[PBE] HfZrN₂ (space group P-6m2), (11-20)-oriented surface, 9.4 Å thin film: density of states within about 0.2 eV of the Fermi energy = 0.495 states/eV per atom
[HSE06+D3(BJ)] CdHgSSe (space group R3m): calculated largest E_g near the Fermi energy = 0.879 eV, calculated E_LUMO − E_HOMO = 0.879 eV
[PET-OMAD-S (machine-learned potential)] ZnWO₄ (space group P2/c), (001)-oriented surface, 7.5 Å thin film: surface energy γ = 1.16 J m⁻²
[PBE] CdZn₃O₄ (space group P3m1), neutral missing Zn atom (V_Zn) (site 1 of 3), 32-atom host supercell, chemical potentials taken from the elemental phases: ΔE_f = 5.08 eV
[LDA] WTi₅C₆ (space group P-1): density of states within about 0.4 eV of the Fermi energy = 0.275 states/eV per atom
[WC] Hg, (001) slab, ca. 8 Å thick, outermost mercury exchanged for lithium: density of states within about 0.2 eV of the Fermi energy = 0.506 states/eV per atom
[PBE+D3(BJ)] WSSe (space group P-3m1), 2D form, 3 ML: ⟨d_NN⟩ = 2.453 Å, vertical height h between the lowest and highest atoms = 15.82 Å, mean interlayer d-spacing = 6.308 Å
[PBE] CoNi₃Si₈ (space group Pmmm), Cu substituting for Ni (Cu_Ni) (site 1 of 2), on 1 of 6 sublattice sites: energy of substitution = 1.90 eV